At the MGGAC level, calcium plumbate (No. 139) shows a directional harmonic mean hole mass ⟨1/mh*⟩⁻¹ of 1.406 m_e.

According to r²SCAN, the potassium indium oxide KInO2 (No. 166) (in the unit cell of KPrO2) has a calculated band gap of 1.59 eV.